ErAgOS (space group I4̄m2, #119) by DFT (PBE) => spin polarization P close to the Fermi level -95.52 %, maximum spin magnetic moment on a single atom 2.743 μ_B
SrCaMn2Bi4 (space group P4mm), +2.4% uniaxial strain along [100] by DFT (PBEsol) (remark: not the ground state) => spin polarization P close to the Fermi level -23.33 %, maximum spin magnetic moment on a single atom 3.653 μ_B, ΔE vs. the undeformed cell 2.686 meV per atom, axial stress under uniaxial loading (tensile positive) 1.385 GPa
vanadium tin selenide (VSnSe₄), 2D form by WC (remark: doubtful) => spin polarization P close to the Fermi level 56.01 %, maximum spin magnetic moment on a single atom 1.091 μ_B
Li8VO6 (space group R-3) by PW91 (remark: doubtful) => spin polarization P close to the Fermi level 98.90 %